First-principles data

crystal & symmetry & case & method & remark & result \\
\hline
magnesium dibromide (MgBr$_2$) & #166 & - & r2SCAN+D3(BJ) & without LO-TO splitting & highest Γ-point phonon frequency 305 cm-1 \\
CuIn & #194 & at 5 GPa & HSE06 & - & electronic DOS in a window of about ±0.2 eV centered on the Fermi energy 0.363 states/eV per atom; Fermi-surface average of v$_F$ 12.49 10⁵ m/s \\
Bi3S3O2 & I4/mmm & +0.8% biaxial strain in the (001) plane & r2SCAN+D3(BJ) & without LO-TO splitting & highest Γ-point phonon frequency 528 cm-1 \\
CdZn2SeTe2 & P2 & +1.2% uniaxial strain along [010] & PBEsol+U & doubtful: the gap is so narrow that the bands may be crossed or inverted & calculated bandgap energy 0.09 eV \\